DFT results

According to HSE03, Ba2 O6 Ru1 Sr1 (R-3) (remark: not the ground state) has a density of states within about 0.4 eV of the Fermi level of 0.042 states/eV per atom, a spin polarisation near the Fermi level of 98.47 % and a largest spin moment on one atom of 1.207 μB.
According to PET-OMat-S (machine-learned potential), Cr1 Ga2 Ir1 (Fm-3m) has a bulk modulus of 144 GPa.